Simulation summary

At the HSE12s level, ScRh2Ga [Cmcm, No. 63] shows an electronic density of states near the Fermi level (within about 0.2 eV) of 0.367 states/eV per atom.
At the LDA level, PtAu5 [P-62m, No. 189] shows an electronic density of states near the Fermi level (within about 0.2 eV) of 0.339 states/eV per atom.